Calculated properties

r²SCAN predicts that Mg5Pt4Sn in No. 123 has a ρλ along the worst axis of 15.7 ×10⁻¹⁶ Ω m².
r²SCAN gives Nb5VRu2 in No. 139 a ρλ along the worst axis of 12.0 ×10⁻¹⁶ Ω m².
r²SCAN gives LaBiRu2O7 in No. 74 a ρλ along the worst axis of 93.2 ×10⁻¹⁶ Ω m² and a transport spin polarization of 82 %.
r²SCAN gives MgRh5Ga4 in No. 123 a ρλ along the worst axis of 30.8 ×10⁻¹⁶ Ω m².
r2SCAN+rVV10 gives Mo2TeSe3 in Pm a ρλ along the worst axis of 386 ×10⁻¹⁶ Ω m².
r2SCAN+rVV10 gives Pt2Te4Cl in No. 166 a ρλ along the worst axis of 55.5 ×10⁻¹⁶ Ω m².
r²SCAN predicts that NbMoSi in No. 189 has a ρλ along the worst axis of 43.1 ×10⁻¹⁶ Ω m².
r²SCAN gives La2PtAl6Ge4 in No. 166 a ρλ along the worst axis of 77.6 ×10⁻¹⁶ Ω m².
r²SCAN gives VFe8 in No. 139 a ρλ along the worst axis of 12.2 ×10⁻¹⁶ Ω m² and a transport spin polarization of 22 %.
r²SCAN predicts that Sc3Pd7Si4 in No. 12 has a ρλ along the worst axis of 33.1 ×10⁻¹⁶ Ω m².
r²SCAN gives La2RhCuZn4 in No. 38 a ρλ along the worst axis of 27.7 ×10⁻¹⁶ Ω m².
r²SCAN predicts that Ca2Au8Zn3Ga in C222 has a ρλ along the worst axis of 19.2 ×10⁻¹⁶ Ω m².
r²SCAN gives Sc7Zr in No. 25 a ρλ along the worst axis of 31.6 ×10⁻¹⁶ Ω m² and a transport spin polarization of 36 %.
r²SCAN predicts that HfPdAl in No. 189 has a ρλ along the worst axis of 247 ×10⁻¹⁶ Ω m².
r²SCAN gives Zr4ZnAs in No. 124 a ρλ along the worst axis of 17.1 ×10⁻¹⁶ Ω m².
r²SCAN gives HfTi2Mn9 in C2/m a ρλ along the worst axis of 61.5 ×10⁻¹⁶ Ω m².
r²SCAN predicts that La12Co5Sb in No. 71 has a ρλ along the worst axis of 46.6 ×10⁻¹⁶ Ω m².
r²SCAN gives La2Ni4PdSi3 in No. 115 a ρλ along the worst axis of 38.3 ×10⁻¹⁶ Ω m².
r2SCAN+rVV10 gives Nd2BiN in No. 129 a ρλ along the worst axis of 115 ×10⁻¹⁶ Ω m².
r²SCAN predicts that BaAu2Al3 in No. 12 has a ρλ along the worst axis of 53.8 ×10⁻¹⁶ Ω m².
r²SCAN predicts that Zr2MoPt in No. 123 has a ρλ along the worst axis of 17.0 ×10⁻¹⁶ Ω m².
r²SCAN gives CaMo6Se4S4 in No. 1 a ρλ along the worst axis of 221 ×10⁻¹⁶ Ω m².
r2SCAN+rVV10 predicts that Ba3Bi5 in Fdd2 has a ρλ along the worst axis of 88.0 ×10⁻¹⁶ Ω m².
r²SCAN predicts that Ba4SrMg in No. 123 has a ρλ along the worst axis of 75.1 ×10⁻¹⁶ Ω m² and a transport spin polarization of 8 %.